First-principles data

With r2SCAN ΔSCF on r2SCAN+rVV10 geometries, we obtain for an O atom (in C7H12HfNO2; bonded to H, O and Hf; donating an H bond to O) of the adsorbed product of the step O-Hf(C5H5)(NMe2)2* + H2O2 → O-Hf(C5H5)(NMe2)(OOH)* + HNMe2 (earlier: HfCp(NMe2)3 binds at O-H and loses NMe2 as HNMe2) on low-cristobalite SiO2 (101) facet terminated by single silanols at 4.9/nm² (adsorption density 0.61 nm⁻²) (remark: not checked against measurements; the product may have lower forms) an initial-state part of the O 1s shift (relative to O bonded to H and O in gaseous H2O2) of 0.44 eV.